Simulation summary

[BLYP+D3] 2H-SiC (space group P63mc), (11-20) surface, 6.2 Å film, hydrogen-capped: ionisation energy = 5.15 eV
[GGA-PBEsol] NiSi (space group Pmmn, no. 59), (010) facet, 9.8-Å-thick slab: mean nearest-neighbour distance = 2.310 Å, film thickness (nucleus to nucleus) = 8.149 Å, shortest interatomic distance = 2.263 Å
[r2SCAN+D3(BJ)] InSbSeTe2 (space group R3m, no. 160), 2D slab, 3L: harmonic average of the effective mass of holes over crystal directions = 0.601 mₑ
[GGA-PBE] GaSe, As_Se center in a sheet, site fraction 1/18: ionisation energy = 5.54 eV
[PET-OMat-S (machine-learned potential)] Pb5S4Te (space group R-3m, no. 166), (11-20) facet, 8.6-Å-thick slab: surface energy σ = 0.22 J m⁻²
[GGA-PBE] hexagonal Laves phase TaCr2, (10-10) facet, 12.6-Å-thick slab (remark: doubtful): density of electronic states g(E) within roughly 0.2 eV on either side of the Fermi level = 1.157 states/eV per atom
[r²SCAN] HfZr5N6 (space group C2/m), (010) surface, 9.6 Å film: density of electronic states g(E) within roughly 0.2 eV on either side of the Fermi level = 0.326 states/eV per atom
[r²SCAN] MnS (space group Cmc21, no. 36), neutral Mn_i center, 32 atoms/cell: calculated electronic gap between occupied and empty levels = 0.391 eV
[r²SCAN] Pd2GeSi (space group Pmn21, no. 31): density of electronic states g(E) within roughly 0.4 eV on either side of the Fermi level = 0.261 states/eV per atom
[GGA-PBEsol] NiAs-type NiTe, (10-10) facet, 10.3-Å-thick slab: mean nearest-neighbour distance = 2.564 Å, film thickness (nucleus to nucleus) = 8.992 Å, shortest interatomic distance = 2.517 Å
[DFT-LDA] MoSeTe, neutral Te vacancy (site 2 of 2) in a sheet, 36-atom cell (remark: doubtful): EA = 5.14 eV
[GW (G₀W₀@PBE)] In2PAs (space group Cm, no. 8): calculated electronic band gap = 0.66 eV